Computed values

Within PBEsol, a (111) surface slab of HfIr₃ (~9 Å thick) is found to have a computed Eg of 0.00 eV.
Within GW (G₀W₀@PBE), PI₃ (phosphorus triiodide) in R3̄, no. 148 is found to have a computed Eg of 2.74 eV.
K₂AlBZrO₆ in R3m, no. 160 was studied in HSE06@PBE, where its computed Eg equals 5.12 eV.
HgSnNP in P3m1 was studied in PBE, where its computed Eg equals 0.00 eV.
CdZnSnO4 in Pmma was studied in HSE06@PBE, where its computed Eg equals 2.08 eV.
As measured, bulk GeO2 (rutile, P42/mnm) has an optical gap of 5.35 eV (direct-allowed transition). Within HSE06@PBE, a (001)-oriented surface of rutile germanium dioxide (film thickness 7.2 Å) is found to have a computed Eg of 2.23 eV.
GeSi2 in Imm2 was studied in GLLB-SC, where its computed Eg equals 0.95 eV.
Within HSE06@PBE, a 2D sheet of ordered In₀.₅Ga₀.₅Se in P6₃mc, no. 186 (N = 4 layers) is found to have a computed Eg of 1.15 eV.